With r2SCAN+rVV10, we obtain for the 4H-PbI2(10-10) surface a surface energy of 0.26 J/m².